Calculated properties

At the r2SCAN+rVV10//rev-vdW-DF2 level, IrCl3 adsorbed on Ir(111) with an Cl precoverage of 7.8 nm⁻² (lateral cell area: 1.03 nm²) (remark: the same calculation in rev-vdW-DF2 missed its lab check on clean surfaces; the layer rearranges into a higher form than its reference, and a lower one may exist; an adsorbed state may be short-lived; the search may have missed a lower arrangement of the layer) shows an adsorption energy, with more negative values meaning stronger binding of -2.32 eV.

At the rev-vdW-DF2//r2SCAN+rVV10 level, HfCp(NMe2)3 adsorbed on hydroxylated monoclinic ZrO2(-111), with 4.5 bridging OH per nm² (coverage 0.75 per nm², intact) (remark: not checked against measurements; partly dissociated, with a bond stretched by over 18%; at best metastable, as a reacted form is lower in r2SCAN+rVV10; a bond of the surface opens) shows an Ead (negative values indicate attraction to the surface) of -1.28 eV.

According to HSE06-D3//r2SCAN+rVV10, PH3 adsorbed on AlN(10-10), with one F on each top Al and one H on each top N (molecular adsorption, coverage 1.08 nm⁻²) (remark: not checked against measurements) has an Ead (negative values indicate attraction to the surface) of -0.46 eV.

At the rev-vdW-DF2//r2SCAN+rVV10 level, Ru(acac)3 adsorbed on amorphous HfO2 with 6.7 OH per nm² (molecular adsorption, coverage 0.42 nm⁻²) (remark: not checked against measurements; partly dissociated, with a bond stretched by over 18%; one small patch, and a learned potential made the glass) shows an Ead (negative values indicate attraction to the surface) of -1.22 eV.

At the r2SCAN+rVV10 level, RuCp2 adsorbed on bare Ge(111), with adatoms and rest atoms (2×2) (molecular adsorption, coverage 0.60 nm⁻²) (remark: this method missed its lab check) shows an Ead (negative values indicate attraction to the surface) of -0.73 eV.

At the r2SCAN+rVV10//rev-vdW-DF2 level, MoO2Br2 adsorbed on Mo(321) with an Si precoverage of 5.4 nm⁻² (lateral cell area: 1.11 nm²) (remark: the same calculation in rev-vdW-DF2 missed its lab check on clean surfaces; it may split as it lands) shows an adsorption energy, with more negative values meaning stronger binding of -4.53 eV.

At the rev-vdW-DF2 level, SiH4 on Ru/Si-terminated CsCl-type RuSi(110) precovered with 14.4 Si atoms per square nanometre (lateral cell area: 0.97 nm²) (remark: this method missed its lab check on clean surfaces) shows an adsorption energy, with more negative values meaning stronger binding of -0.22 eV.

At the rev-vdW-DF2 level, HCHO adsorbed on Ru(0001) with an F precoverage of 11.8 nm⁻² (lateral cell area: 1.02 nm²) (remark: this method missed its lab check on clean surfaces) shows an adsorption energy, with more negative values meaning stronger binding of -1.19 eV and a change in adsorption energy relative to the clean surface (positive = weaker binding) of 0.20 eV.

At the rev-vdW-DF2 level, SiMe3Cl adsorbed on bare TiC(100) (coverage 0.82 per nm², intact) (remark: the same calculation in r2SCAN+rVV10 missed its lab check; at best metastable, as a reacted form is lower in r2SCAN+rVV10) shows an Ead (negative values indicate attraction to the surface) of -0.55 eV.

According to r2SCAN+rVV10//rev-vdW-DF2, SiH4 on IrSi(011) (axes b < a < c), Si termination, precovered with 5.7 F per nm² (lateral cell area: 1.57 nm²) (remark: the same calculation in rev-vdW-DF2 missed its lab check on clean surfaces; the surface itself rearranges; an adsorbed state may be short-lived; it may split as it lands; the layer has a lower arrangement that the search missed) has an adsorption energy, with more negative values meaning stronger binding of -0.59 eV.

At the optB88-vdW//rev-vdW-DF2 level, Co(Me-amd)2 adsorbed on Co/Si-terminated CoSi(100) precovered with 3.8 I per nm² (1.56 nm² cell, Me-amd: N,N'-dimethylacetamidinate) (remark: the same calculation in rev-vdW-DF2 missed its lab check on clean surfaces; the search may have missed a lower arrangement of the layer) shows an adsorption energy, with more negative values meaning stronger binding of -4.98 eV and a change in adsorption energy relative to the clean surface (positive = weaker binding) of -0.08 eV.

At the HSE06-D3//r2SCAN+rVV10 level, SiMe3Cl adsorbed on β-Si3N4(10-10) with 4.5 NH2 and 4.5 NH per nm² (molecular adsorption, coverage 0.76 nm⁻²) (remark: not checked against measurements) shows an Ead (negative values indicate attraction to the surface) of -0.73 eV.

According to r2SCAN+rVV10, acetylacetone (enol) adsorbed on TiN(111), with a full layer of F in the places of the next N (molecular adsorption, coverage 1.08 nm⁻²) (remark: not checked against measurements; an idealized termination) has an Ead (negative values indicate attraction to the surface) of -0.56 eV.

According to RPBE//rev-vdW-DF2, TiBr4/H-covered γ-TiAl(110) (Al-terminated, 8.8 H/nm²) (lateral cell area: 1.37 nm²) (remark: the same calculation in rev-vdW-DF2 missed its lab check on clean surfaces) has an adsorption energy, with more negative values meaning stronger binding of -1.42 eV and a change in adsorption energy relative to the clean surface (positive = weaker binding) of -0.24 eV.

At the r2SCAN+rVV10//rev-vdW-DF2 level, H2 adsorbed on the Al/Cu-terminated (101) surface of θ-CuAl2 (remark: the same calculation in rev-vdW-DF2 missed its lab check) shows an adsorption energy, with more negative values meaning stronger binding of -0.04 eV.

At the optB88-vdW//rev-vdW-DF2 level, Ti(CH3)2Cp2 adsorbed on Si-terminated C54-TiSi2(111) precovered with 7.7 CH3 per nm² (lateral cell area: 1.82 nm²) (remark: the same calculation in rev-vdW-DF2 missed its lab check on clean surfaces; the surface itself rearranges) shows an adsorption energy, with more negative values meaning stronger binding of -0.80 eV and a change in adsorption energy relative to the clean surface (positive = weaker binding) of 0.00 eV.